Calculated properties

At the rigid-ion Morse (force field) level, Ca$_3$Ti$_2$O$_7$ (Cmc2$_1$, #36) (P = 5 GPa) shows a volume of 12 Å³/atom. At the r2SCAN+rVV10 level, Ge$_6$HfSe$_8$ (R-3, #148) shows a volume of 26 Å³/atom.